Computed values

formula & symmetry & case & theory & remark & result \\
\hline
tetragonal intermetallic Ti₂Ag & No. 139 & Bi_Ag, 1 of 9 replaced & r²SCAN+SOC & - & ΔE_sub 0.20 eV \\
MgMn2Cl6 & C2/m & sheet, 2 layers & HISS & not the ground state & electron affinity 2.74 eV \\
NbPtSi & Pnma & Cu substituting for Pt, 1 in 8 & GGA-PBEsol & - & ΔE_sub 1.06 eV \\
tetragonal intermetallic Y₂Ni₂Sn(100) surface & No. 127 & 10.9 Å thick & WC & - & work function 2.46 eV \\